First-principles data

TM run on Ca₅Au₂Sn (Fmmm, No. 69) finished: density of states within about 0.4 eV of the Fermi energy = 0.654 states/eV per atom
WC run on SrNi₂F₆ (P-31m, No. 162), (11-20) face, t_film = 10.4 Å finished: maximum spin magnetic moment on a single atom = 1.687 μ_B
r²SCAN run on Sc₅Co₂Ag (Fmmm, No. 69), neutral silver vacancy, 32-atom cell, chemical potentials of the pure elements finished: defect formation enthalpy ΔHf = 1.31 eV
HSE06 run on AcCd₂BiO₆ (R3, No. 146), gold-for-cadmium substitution (site 2 of 2), on 1 of 6 sublattice sites finished: computed energy gap between occupied and unoccupied states = 0.000 eV
r²SCAN run on Ga₄PAsSb₂ (Amm2, No. 38), neutral interstitial phosphorus, 32 atoms per supercell finished: largest displacement magnitude among host-lattice atoms = 1.223 Å
PBEsol run on bcc Au, niobium at a substitutional site, on 1 of 32 sublattice sites finished: substitution energy E_sub = -0.05 eV
HISS+SOC run on YSO (Cmce, No. 64), (110) face, t_film = 10.2 Å finished: computed Eg (direct) = 3.377 eV
EAM (force field) run on Ag₇AuAl₆ (Amm2, No. 38) finished: volume = 17.4 Å³ per atom
PBEsol run on Y₂Ag₂TeS₃ (Cm, No. 8) finished: bulk modulus B = 66 GPa
HSE06 run on MnC₄N₆ (P4₂/mnm, No. 136), oxygen-for-nitrogen substitution (next to 1 C), on 1 of 24 sublattice sites (remark: not the ground state) finished: length of lattice vector a = 7.079 Å, c = 7.502 Å, avg. dopant–NN distance = 1.205 Å, volume change per atom = -1.297 %
HSE06 run on Ca₃Pd₂Au, (110) thin film, about 7 Å thick, with mercury in place of the outermost gold (remark: doubtful) finished: density of states within about 0.2 eV of the Fermi energy = 0.325 states/eV per atom
vdW-DF-cx run on NbRh₃ (Pm-3m, No. 221), copper-for-rhodium substitution, with 16.7% copper finished: density of states within about 0.4 eV of the Fermi energy = 0.552 states/eV per atom
PET-OMAD-S (machine-learned potential) run on BaPtSi3 (I4mm) finished: volume = 19.2 Å³ per atom
PET-MAD-S 1.6 (machine-learned potential) run on Ti₆CuAlGa (P-6, No. 174) finished: E_f = -0.26 eV/atom
HLE16 run on BaAl₂Ti₂O₈ (P-3, No. 147), silicon-for-aluminum substitution, on 1 of 4 sublattice sites finished: total spin moment per cell = 1.001 μ_B, maximum spin magnetic moment on a single atom = 0.903 μ_B
r²SCAN+rVV10 run on SrAl₄O₇ (C2/c, No. 15), gold-for-aluminum substitution (site 1 of 2), on 1 of 8 sublattice sites (remark: doubtful) finished: computed widest band gap in the vicinity of the Fermi level = 1.945 eV [experiment: SrAl4O7 (C2/c): optical gap 5.11 eV (powder, doped with 15% Dy3+, combustion synthesis, UV absorption)]